With DFT (r2SCAN), we obtain for a single antimony impurity atom in V4AlC3 MAX phase an E_sol(Sb_C) of 7.62 eV, a C-site substitutional solution enthalpy of Sb at solute saturation of 7.96 eV and a volume change per Sb atom substituting for C of 19.7 Å³.
Calculations on a single antimony impurity atom in Zr2AlC MAX phase (#194) with DFT (r2SCAN) yield an E_sol(Sb_C) of 3.13 eV, a C-site substitutional solution enthalpy of Sb at solute saturation of 4.90 eV and a volume change per Sb atom substituting for C of 22.7 Å³.
Calculations on a single antimony impurity atom in Hf5TaC4 (#12) with DFT (r2SCAN) yield an E_sol(Sb_C) of 3.40 eV, a C-site substitutional solution enthalpy of Sb at solute saturation of 4.86 eV and a volume change per Sb atom substituting for C of 23.9 Å³.
Calculations on a single antimony impurity atom in Zr2V2C3 (#12) with DFT (r2SCAN) yield an E_sol(Sb_C) of 4.99 eV, a C-site substitutional solution enthalpy of Sb at solute saturation of 5.98 eV and a volume change per Sb atom substituting for C of 18.4 Å³.
Calculations on a single antimony impurity atom in Ti2V3C4 (#12) with DFT (r2SCAN) yield an E_sol(Sb_C) of 6.11 eV, a C-site substitutional solution enthalpy of Sb at solute saturation of 6.28 eV and a volume change per Sb atom substituting for C of 20.3 Å³.